Q: What does r2SCAN give for the (100) face of monoclinic ordered Sc₀.₆Al₀.₄N (space group C2/m, no. 12) (4.4-Å-thick slab)?
A: The γ_surf is 3.5 J m⁻².

Q: What does rigid-ion Morse (force field) give for the (110) surface of rock-salt ZnO (space group Fm-3m) (15.1 Å film)?
A: The γ_surf is 1.9 J m⁻².